Computed values

Task: estimate the r²SCAN result for NiAs-type PtSn (No. 194).
Answer: B_0 145 GPa

Task: estimate the r²SCAN result for NbO8Rb3 (No. 121).
Answer: B_0 34 GPa

Task: estimate the LDA result for InGaSb2 (P3m1).
Answer: B_0 50 GPa

Q: What does MACE-MPA-0 (machine-learned potential) give for MgO5Sr4 (No. 87)?
A: The B_0 is 86 GPa.

Task: estimate the SevenNet-0 (machine-learned potential) result for Zr4Ru2NiGa (R-3m).
Answer: B_0 137 GPa

Q: What does Stillinger-Weber (force field) give for ordered Hg0.5Zn0.5Te (No. 186)?
A: The B_0 is 48 GPa.

Task: estimate the HSE06+D3(BJ) result for C5H4Cl2OS2 (C2/c).
Answer: B_0 11 GPa

Task: estimate the LDA result for hcp Cu.
Answer: B_0 198 GPa
Experiment gives Cu (fcc, Fm-3m) a bulk modulus of 142 GPa.

Task: estimate the r²SCAN result for Ga3O2Y6 (No. 139).
Answer: B_0 78 GPa

Task: estimate the MACE-MPA-0 (machine-learned potential) result for Fe6Co5Ni (Immm).
Answer: B_0 201 GPa

Task: estimate the GGA-PBEsol result for CaCrF6 (R-3).
Answer: B_0 7 GPa

Task: estimate the PET-MAD-S 1.6 (machine-learned potential) result for AlCa2NS2 (No. 36).
Answer: B_0 67 GPa

Q: What does rVV10 give for S6Se4Sn4Ta (No. 156)?
A: The B_0 is 37 GPa.

Q: What does SevenNet-l3i5 (machine-learned potential) give for NiPt3Te4 (No. 69)?
A: The B_0 is 74 GPa.

Task: estimate the PET-OMat-S (machine-learned potential) result for Au2SnSb (Pmc21).
Answer: B_0 77 GPa

Task: estimate the PET-OMAD-S (machine-learned potential) result for ordered CdSn0.5Si0.5As2 (No. 40).
Answer: B_0 57 GPa